First-principles data

Calculations on Ti_Hf× (site 1 of 3) in Hf4Ti2SiGeO16 (space group P-4m2, no. 115) (calculated in a cell of 24 atoms) with DFT (PBEsol) yield an average outward movement of the atoms coordinating the defect site of -0.034 Å and a maximum host-atom displacement Δr_max of 0.052 Å.